Simulation summary

amorphous HfO2 with 6.7×10¹⁴ OH/cm², MoO2Cl2 adsorbed on a full inhibitor layer of ethanol (bound by EtOH + OH* → C2H5O* + H2O; 5.9 per nm²), less one molecule per cell,, 1.19 nm² of surface per supercell
functional: r²SCAN+rVV10
remark: one patch of a glass that a learned potential made
shortest O–Hf distance between the molecule and the surface (O in the molecule, Hf in the surface): 2.28 angstrom
shortest Mo–O distance between the molecule and the surface (Mo in the molecule, O in the surface): 2.00 angstrom
precursor Mo height relative to the top of the undisturbed layer (highest heavy atom): -3.7 angstrom
Bader charge of the adsorbate: -0.30 e

W (110), bare, reaction [C5H14NSi]* + Si(OH)(OtBu)3 → OH* + [C5H14NSi]Si(OtBu)3* (Si(OH)(OtBu)3 = tris(tert-butoxy)(hydroxy)silane) at a full inhibitor layer of (dimethylamino)trimethylsilane (bound by SiMe3(NMe2) → SiC5H14N* + ½ H2; 2.0 per nm²), less one molecule per cell,, 1.48 nm² surface unit cell, gas-phase pressure of 10 Pa
functional: transition-state theory on rev-vdW-DF2//r²SCAN+rVV10
remark: not checked against measurements; from a constrained structure, not a true saddle; the final products' energy is unknown; with estimated vibrations
lg(r_net / s⁻¹) per site, competing pathways excluded, T = 150 °C: -32.7
lg(r_net / s⁻¹) per site, competing pathways excluded, T = 250 °C: -27.3
lg(r_net / s⁻¹) per site, competing pathways excluded, T = 350 °C: -23.6